Computed values

An ordered monolayer of the alcohol C4H10O (R-OH → RO* + H*, R = butyl, H* on a surface anion) on pristine (10-10) surface of wurtzite ZnO (2.98 molecules per nm², 1 per cell) was studied in rev-vdW-DF2 (remark: this kind of calculation missed its lab check), where its z_max(molecules) − z_max(uncoated surface), excluding H atoms equals 3.4 Å.
Within r2SCAN, the La_Hf–N_O center in HfO2 (Pca2_1, orthorhombic) (charge +1, at a 3-fold site of O, C1 symmetry, local vibrational mode: the only one, mainly a stretch of O-N) is found to have a mode kinetic energy fraction on the defect N of 0.54 and a normalized kinetic energy distribution (KED) weight in the mode for a neighboring O atom 1.39 Å away from the defect's N of 0.45.
a near-interface O vacancy in HfO2/SiO2/strained Si0.5Ge0.5(001) (in-plane lattice constant of Si) (0.3 Å into the Si0.5Ge0.5 from interface 1, the upper (001) face of Si0.5Ge0.5 against SiO2, total charge 0, reaction: Si-Si + H2O → Si-OH + H-Si) was studied in HISS (remark: one path at one site in one model; the molecule starts bonded to another atom; not checked against measurements), where its forward reaction barrier equals 3.53 eV and its energy difference between final and initial states, E_f − E_i equals 1.68 eV.
Within r2SCAN, the Zn_Ga–H_i center in zinc blende GaSb (F-43m, cubic) (charge 0, C3v symmetry, atom: the defect's H, with 1 Sb and 1 Zn as neighbours) is found to have a largest eigenvalue of the on-site force-constant matrix (all other atoms held fixed) of 13.5 eV/Å², an on-site force constant along the intermediate principal axis (all other atoms fixed) of 0.30 eV/Å², a minimum principal value of the onsite force-constant tensor Φ_ii (all other atoms clamped) of 0.30 eV/Å² and a decrease in harmonic zero-point energy on replacing hydrogen with deuterium of 44 meV.
Within optB88-vdW//rev-vdW-DF2, the surface reaction cyclo[CH2CH2CH2CH2CH2](ads) → cyclo[CH2CH2CH2CH2CH](ads) + H(ads) on Pt(111) (remark: the same calculation in rev-vdW-DF2 missed its lab check) is found to have an activation energy from the adsorbed reactant of 0.74 eV and a transition-state energy referenced to the vapour-phase reactant of 0.01 eV.
gaseous SnI3 (name: tin triiodide) was studied in binary-encounter-Bethe (BEB) theory on G0W0 levels//ωB97X-D3(BJ) (remark: not checked against measurements), where its σ_ion (total, electron impact, 10 eV) equals 0.309 Å², its σ_ion (total, electron impact, 12 eV) equals 2.83 Å², its σ_ion (total, electron impact, 15 eV) equals 7.25 Å², its σ_ion (total, electron impact, 20 eV) equals 12.7 Å², its σ_ion (total, electron impact, 30 eV) equals 18.6 Å² and its σ_ion (total, electron impact, 50 eV) equals 21.2 Å².
Within rev-vdW-DF2, the reaction SiCl4* → SiCl3* + Cl* on Si-terminated Mo3Si(110) precovered with 14.8 F per nm² (1.35 nm² cell) (remark: this method missed its lab check on clean surfaces' barriers; the surface itself rearranges; the layer has a lower arrangement that the search missed; the barrier may be too high, as the path starts above the reactants' lowest state; the layer rearranges into a higher form than its reference, and a lower one may exist; may include a further rebuilding of the surface; no saddle was found on the path) is found to have an energy barrier of the proposed pathway from the adsorbed reactant of 2.21 eV.
Cl adatom on Ru(0001) already carrying 15.7 Zn atoms/nm² (1.02 nm² cell) was studied in rev-vdW-DF2, where its nearest surface Zn distance from adsorbate Cl equals 2.52 Å.
Within PBEsol ΔSCF on r²SCAN geometries, the P_Si–Ti_Si center in beta-N4Si3 (charge +1, atom: Ti with 4 N at 1.86 to 1.94 Å, part of the defect) (remark: such values missed their lab check, which had only other elements; less sure, as charge may have moved towards the hole) is found to have a Ti 2p BE shift referenced to the titanium-on-silicon defect with charge 0 of 0.59 eV.
Within r²SCAN+rVV10, the band of the N-H stretch of weakly hydrogen-bonded NH2 bonded to Hf and Si (the lower in wavenumber of 2 such; one mode per cell) at the reacting site after the step N-H* + Hf(NEtMe)4 → N-Hf(NEtMe)3* + HNEtMe on α-cristobalite SiO2(101) at a coverage of 4.9 NH2 nm⁻² (1.6 nm² cell) (remark: not checked against measurements; one of several forms of this termination; the product may have lower forms) is found to have an IR intensity per cell from the dynamic dipole normal to the surface of 2.9 km/mol.
Within ωB97M-V//ωB97X-D3(BJ), gaseous S(OtBu) (name: (tert-butoxo)sulfur) (remark: not checked against measurements) is found to have an adiabatic electron affinity EA_ad of 1.61 eV.
The etch step CCl4(g) → CCl3 (on 1 Ru) + Cl (on 1 Ru), where the CCl3 is held only through its Cl, with no bond from its C to the surface (CCl4 breaking its C-Cl bond) on clean (110) surface of RuO2 (1.18 nm² cell) was studied in rev-vdW-DF2//r²SCAN+rVV10 (remark: not checked against measurements; a far lower form of the product probably exists; its electronic state is in doubt; r2SCAN+rVV10's magnetism here may be an artefact), where its reverse activation energy equals -0.06 eV.
An Al atom (bonded to 1 H at 1.78 Å, 1 O at 1.97 Å and 4 Ti at 2.74 to 2.88 Å; bonded to the added H; in the electrode's outer plane) at interstitial H (0.9 Å outside the electrode's outer plane) in a stack of amorphous HfO2 between Ti3AlC(001) electrodes was studied in PBEsol ΔSCF on r²SCAN geometries (remark: atoms' shifts narrowly missed their lab check; one small model of the interface; the stack's own moments are left out; the frozen core made Al's shifts 12% off in test molecules), where its ΔBE (Al 2p, same atom, with defect minus without) equals 0.11 eV, its initial-state Al 2p binding energy shift relative to the same atom in the defect-free structure equals -0.02 eV and its final-state (screening) contribution to the Al 2p binding energy shift relative to the same atom in the defect-free structure equals 0.13 eV.
a Pca2_1 Hf0.5Zr0.5O2(111) ferroelectric capacitor with Ir(111) electrodes under short-circuit boundary conditions (6 cation planes thick, ordered alloy, fcc Ir strained to fit the film, abrupt single-domain model, polarization counted from cubic fluorite, with 1/2 F added for each outermost cation at its top interface) was studied in LDA on r²SCAN+rVV10 geometries (remark: not checked against measurements; such voltages were far off in lab checks, mostly with the wrong sign), where its built-in potential V_bi (n-type Schottky barrier at the top electrode minus that at the bottom, at D = 0) equals 0.12 V.
Within G0W0@ωB97X-D3(BJ)//ωB97X-D3(BJ), gaseous Rh(thd)(CO)2 (name: dicarbonyl(2,2,6,6-tetramethyl-3,5-heptanedionato)rhodium) (remark: not checked against measurements) is found to have a binding energy of occupied level 25 counted down from the HOMO, degenerate levels counted once of 16.3 eV, a binding energy of occupied level 26 counted down from the HOMO, degenerate levels counted once of 16.6 eV, a binding energy of occupied level 27 counted down from the HOMO, degenerate levels counted once of 16.7 eV, a binding energy of occupied level 28 counted down from the HOMO, degenerate levels counted once of 17.4 eV, a binding energy of occupied level 29 counted down from the HOMO, degenerate levels counted once of 17.6 eV and a binding energy of occupied level 30 counted down from the HOMO, degenerate levels counted once of 19.0 eV.
A Cl atom (in Cl4Mo; bonded to Mo, and to Ir of the surface; Cl-Mo 2.81 Å, Cl-surface Ir 2.40 Å) of reacted MoCl5 (split into Cl4Mo (on Ir and O) and Cl (on Ir)) on Ir(111), with a quarter layer of O in fcc hollows (2×2) (coverage 0.98 per nm²) was studied in PBEsol ΔSCF on r²SCAN+rVV10 geometries (remark: its lab check passed, but had no case like this; other products may be lower), where its Cl 2p3/2 core-level binding energy relative to E_F (calibrated against one experimental peak) equals 197.67 eV.
the aqueous cleavage of the Si-O bond of SiF2-O in the ring SiF2O(SiH2O) (a cluster model of strained SiO2) by water (helped by H3PO4) (3 further explicit waters, etchant at 1 mol/L, associative path) was studied in B3LYP-D4/C-PCM (remark: this method missed its lab check; rough, as its top isn't a saddle), where its Gibbs free energy at 25 °C of the upper point relative to the lower point (points taken from the ωB97M-V barrier) equals 21.6 kJ/mol.
An O atom (bonded to 1 In, 1 Ga and 1 Zn at 1.85 to 2.17 Å) in amorphous In-Ga-Zn oxide (In:Ga:Zn = 4:1:1) (defect-free, quenched sample 5) was studied in LAK on r²SCAN geometries (remark: such values missed their lab check; a learned potential made the glass; the sign means little, as η is near 1), where its ¹⁷O quadrupole coupling constant (C_Q) equals 3.73 MHz.
the gas-phase dissociative ionization e⁻ + MgCl(NEtMe) → Mg(NEtMe) + Cl⁺ + 2 e⁻ was studied in r²SCAN-D4//ωB97X-D3(BJ) (remark: not checked against measurements), where its thermodynamic threshold energy at 0 K equals 17.84 eV.
Pd_2 cluster adsorbed on Ag(111) (lowest flat-lying form) was studied in r²SCAN+rVV10, where its minimum Pd-Pd interatomic distance in the cluster equals 2.67 Å, its minimum distance to surface Ag atoms equals 2.64 Å, its Σq_Bader over the cluster atoms equals -0.31 e, its net spin magnetisation of the cluster by Hirshfeld partitioning equals 0.0 Bohr magnetons and its binding energy of the cluster to the surface, relative to the free cluster in the same frozen geometry (positive if bound) equals 5.17 eV.
The band of the bend of CH bonded to two C and Ru (the 4th highest in wavenumber of 5 such; 2 modes per cell) at the reacting site after the step O-H* + Ru(EtCp)2 → O-Ru(EtCp)* + EtCpH on hydroxylated α-Al2O3(0001), with 15.3 bridging OH per nm² (1.4 nm² cell) was studied in rev-vdW-DF2 (remark: such values missed their lab check in r2SCAN+rVV10; the product may have lower forms), where its intensity-weighted band centre (harmonic) equals 869 cm-1.
Dissolved Ge in Mo3Al (Pm-3n) (rich limits set by the pure elements or spontaneous vacancies, ignoring other compounds) was studied in PBEsol on r²SCAN geometries (remark: the same calculation in r2SCAN missed its lab check; this route is in doubt), where its equilibrium activation energy Q for diffusion via Mo vacancies in the Mo-rich limit, measured from its lowest-energy site equals 7.45 eV and its equilibrium activation energy Q for diffusion via Mo vacancies in the Al-rich limit, measured from its lowest-energy site equals 5.86 eV.
Si-O bond breaking by HF(aq) in SiO2 modeled as a Si(OH)3-OSi(OH)3 cluster (4 further explicit waters, etchant at 1 mol/L, associative path) was studied in PBE0-D3(BJ)/SMD//B3LYP-D4 (remark: this method missed its lab check), where its Gibbs energy ΔG of the post-reactive complex relative to the reactants at infinite separation (25 °C) equals -2.2 kJ/mol.
The Na_In defect in GaInO4Zn (R3m, rhombohedral) (ordered model, neutral, averaged over directions) was studied in r²SCAN + T-matrix and Boltzmann transport (remark: this method missed its lab check; the real, disordered material conducts heat much less well), where its defect concentration n_d that lowers κ_L by 10% at room temperature equals 1.6e+19 cm^-3 and its defect concentration n_d that lowers κ_L by 50% at room temperature equals 2.7e+20 cm^-3.
An ordered monolayer of the thiol C8H18S (R-SH → RS* + ½ H2, R = octyl) on bare (110)-oriented copper surface was studied in rev-vdW-DF2 (remark: this kind of calculation missed its lab check; without the metal adatoms that real thiolates bind), where its SAM packing density with the lowest energy per adsorbate (3.72 vs 4.46 vs 5.58) equals 5.58 molecules/nm².
Within rev-vdW-DF2, gaseous Hf(C11H19O4)2(NMe2)2 (C11H19O4 has SMILES CC(C)(C)OC(=O)C=C([O-])OC(C)(C)C) (from the crystal with space group P-1, 4 formula units per primitive cell, hypothetical packing copied from the Ti analogue) is found to have an electric dipole moment of 1.02 D, an average Hf–O bond length of 2.144 Å and an average Hf–N bond length of 2.062 Å.
initially bare Si(111)-(2×2) adatom–rest-atom surface after adsorption of 3.9 HF per nm² (1.53 nm² cell) was studied in r²SCAN+rVV10 (remark: a rebuilt layer, which a real surface needn't reach), where its mean net atomic charge (Bader) of added F with 1 Si neighbors equals -0.87 e and its mean F-Si bond distance for added F coordinated to 1 Si equals 1.598 Å.
H2* → 2 H* on NH-precovered Mo(110) (12.5 NH/nm²) (1.12 nm² cell) was studied in RPBE//rev-vdW-DF2, where its activation energy from the adsorbed reactant equals 0.24 eV, its reverse activation energy relative to the separately adsorbed products equals 0.68 eV and its transition-state energy referenced to the vapour-phase reactant equals 0.25 eV.
aluminum substituted on an Mo site at the coincidence interface of tetragonal MoSi2(110) with Si-terminated 3C-polytype SiC(111) (substituting for Mo 3.4 Å from the interface plane, one solute atom per 0.71 nm², matched at 4:9 surface cells, rotated by 0.1°, SiC strained by -2% and -2.3%) was studied in r2SCAN (remark: not checked against measurements; an idealized interface, with no sites tried inside the SiC), where its ΔE_seg from a substitutional site in bulk MoSi2 (negative = attractive) equals -1.02 eV.
Within HSE06 ΔSCF on r²SCAN+rVV10 geometries, an O atom (bonded to 3 Si of the surface) of adsorbed atomic O on bare 4H-SiC(11-20) (coverage 0.93 per nm²) (remark: not checked against measurements; a bond of the surface opens) is found to have an O 1s core-level shift with respect to O bound to 2 H atoms in gaseous H2O of -2.22 eV.
Within RPBE on rescaled r²SCAN geometries, decohesion between adjacent (111) planes in AuCu (P4/mmm, tetragonal) (L10 structure, cut between atomic planes 2.23 Å apart, with Cu and Au outermost on both sides) (remark: not checked against measurements) is found to have a relaxed cleavage energy (sum over both faces, 1×1 cell) of 1.493 J/m², a sum of the unrelaxed surface energies of the two cleavage faces (γ_1 + γ_2) of 1.531 J/m² and a critical stress σ_c for rigid cleavage, estimated at the r²SCAN peak-stress opening of 13.0 GPa.
Within HSE06 ΔSCF on r²SCAN+rVV10 geometries, a Cl atom (bonded to Mo; Cl-Mo 2.28 Å) of intact adsorbed MoO2Cl2 on clean (110) surface of InP (coverage 0.68 per nm²) (remark: not checked against measurements; less sure, as electrons probably drifted into a level that the hole pulls down) is found to have a Cl 2p3/2 core-level shift (CLS) from the line of Cl bound to Mo in gas-phase MoO2Cl2 of -2.94 eV.